α-aluminum(III) oxide (space group R-3c), magnesium–copper complex (Mg_Al–Cuᵢ), charge +1, spin 1/2, about C1 symmetry, nucleus: O with 4 Al at 1.90 to 2.08 Å and 1 Cu at 2.09 Å, 2.09 Å from the atom with the most spin; r2SCAN on HSE06 geometries (remark: in a test radical the isotropic part was over 25% off the all-electron value); ¹⁷O Fermi contact term: 4.82 MHz; A_dip(¹⁷O) (A∥ = A_iso + 2A_dip): -0.57 MHz
monoclinic hafnium(IV) oxide (space group P2₁/c), titanium–oxygen complex (Ti_Hf–Oᵢ), charge -1, spin 1/2, about C1 symmetry, nucleus: O with 3 Hf at 2.05 to 2.10 Å, 4.43 Å from the atom with the most spin; HSE (remark: this charge is never the stable one); ¹⁷O Fermi contact term: -5.16 MHz; A_dip(¹⁷O) (A∥ = A_iso + 2A_dip): -3.06 MHz; net unpaired spin inside the atomic Voronoi polyhedron: 0.017 electrons; net s-electron spin within the atom's projector augmented-wave sphere: 0.001 electrons; integrated p spin density inside the atomic PAW sphere: 0.015 electrons
m-zirconium(IV) oxide, oxygen-site sulfur (S_O), charge +3, spin 1/2, on the O site with 3 Zr at a mean 2.09 Å, about C1 symmetry, nucleus: O with 4 Zr at 2.12 to 2.31 Å, 2.89 Å from the atom with the most spin; HSE (remark: this charge is never the stable one); ¹⁷O Fermi contact term: -5.92 MHz; A_dip(¹⁷O) (A∥ = A_iso + 2A_dip): -3.78 MHz; ¹⁷O NQCC: -0.68 MHz; quadrupole asymmetry parameter: 0.83; net unpaired spin inside the atomic Voronoi polyhedron: 0.024 electrons; net s-electron spin within the atom's projector augmented-wave sphere: 0.001 electrons
β-Ga2O3 (space group C2/m), Mg on Ga's site next to Mg on Ga's site, charge 0, spin 1, on the Ga site with 4 O at a mean 1.84 Å and the Ga site with 6 O at a mean 2.00 Å, about C1 symmetry, nucleus: O with 2 Ga at 1.90 to 2.05 Å and 1 Mg at 1.99 Å, 3.17 Å from the atom with the most spin; HSE; ¹⁷O Fermi contact term: -33.2 MHz; A_dip(¹⁷O) (A∥ = A_iso + 2A_dip): -54.7 MHz; ¹⁷O NQCC: -10.1 MHz; quadrupole asymmetry parameter: 0.48; net unpaired spin inside the atomic Voronoi polyhedron: 0.701 electrons; net s-electron spin within the atom's projector augmented-wave sphere: 0.013 electrons